Computed values

[ωB97X-D3(BJ)] gaseous Se(OH)2⁻, doublet, anion of: dihydroxoselenium: zero-point vibrational energy = 0.686 eV, ω_min (harmonic) = 116 1/cm, largest harmonic wavenumber = 3865 1/cm
[ωB97X-D3(BJ)] gaseous CBr2, name: dibromomethylene: zero-point vibrational energy = 0.096 eV
[ωB97X-D3(BJ)] gaseous Zr(OMe)4(NH3)⁺, doublet, cation of: amminetetramethoxozirconium: zero-point vibrational energy = 5.523 eV
[ωB97X-D3(BJ)] gaseous Zn(NCO), name: (isocyanato)zinc: zero-point vibrational energy = 0.346 eV